Simulation summary

Sr₂HfSnO₆ (Fm-3m, no. 225) by r2SCAN → average electron effective mass 0.37 mₑ
Ag₂In₂GeSe₆ (Cc, no. 9) by r2SCAN+rVV10 → average electron effective mass 0.19 mₑ
FeCH₃PO₃·H₂O (P2₁, no. 4) by r2SCAN+rVV10 → average electron effective mass 42.00 mₑ
LaMnF7 (P21/c) by r2SCAN+U → average electron effective mass 20.00 mₑ
C₂H₅N₅ (P3₁, no. 144) by r2SCAN+rVV10 → average electron effective mass 20.00 mₑ
α-AgVO₃ by r2SCAN → average electron effective mass 2.70 mₑ
K₂Na₂NpS₄ (C2/m, no. 12) by r2SCAN+rVV10 → average electron effective mass 9.30 mₑ
CsCeMnO₃ (Cmcm, no. 63) by r2SCAN+U → average electron effective mass 0.44 mₑ
RbCdBr₃ (Pnma, no. 62) by r2SCAN+rVV10 → average electron effective mass 0.36 mₑ
BaAl₂O₄ (Pnma, no. 62) by r2SCAN → average electron effective mass 0.57 mₑ
C₁₄H₁₃PS (P2₁, no. 4) by r2SCAN+rVV10 → average electron effective mass 3.60 mₑ
CaCrIrO₆ (P-31c, no. 163) by r2SCAN → average electron effective mass 3.30 mₑ
Sm₂Ta₂O₇Cl₂ (C2/m, no. 12) by r2SCAN → average electron effective mass 2.60 mₑ
Ba₃BiRuIrO₉ (Cc, no. 9) by r2SCAN → average electron effective mass 21.00 mₑ
Cs₂LiIn₃F₁₂ (R-3m, no. 166) by r2SCAN → average electron effective mass 0.61 mₑ
PbBi₂Ta₂O₉ (Cmcm, no. 63) by r2SCAN → average electron effective mass 0.52 mₑ
Sr₃TeO₆ (R-3, no. 148) by r2SCAN → average electron effective mass 0.53 mₑ
BaNb₂O₆ (P-31m, no. 162) by r2SCAN → average electron effective mass 2.50 mₑ
CsAcZnO₃ (P2₁/m, no. 11) by r2SCAN → average electron effective mass 0.43 mₑ
C8H20N2O2S (C2/c) by r2SCAN+rVV10 → average electron effective mass 1.50 mₑ
FeCO₃ (C2/c, no. 15) by r2SCAN+U → average electron effective mass 3.50 mₑ
K2PtO2 (Immm) by r2SCAN → average electron effective mass 3.40 mₑ
cubic CsGeBr₃ by r2SCAN+rVV10 → average electron effective mass 0.24 mₑ
PaSnI₆ (C2/m, no. 12) by r2SCAN+rVV10 → average electron effective mass 4.10 mₑ
RbYNiCl₆ (P312, no. 149) by r2SCAN+U+rVV10 → average electron effective mass 26.00 mₑ
fluoro-tremolite Ca₂Mg₅Si₈O₂₂F₂ by r2SCAN → average electron effective mass 0.48 mₑ
RuBr2Cl2 (Cmmm) by r2SCAN+rVV10 → average electron effective mass 2.20 mₑ
BiInSe2 (R3m) by r2SCAN+rVV10 → average electron effective mass 0.25 mₑ
Ni₃Ti₃Te₂O₁₆ (Cm, no. 8) by r2SCAN+U → average electron effective mass 3.50 mₑ
KOsOCl4 (C2/m) by r2SCAN+rVV10 → average electron effective mass 8.10 mₑ
YVS₃ (Pnma, no. 62) by r2SCAN → average electron effective mass 2.70 mₑ
RaMgF₄ (Cmc2₁, no. 36) by r2SCAN → average electron effective mass 0.44 mₑ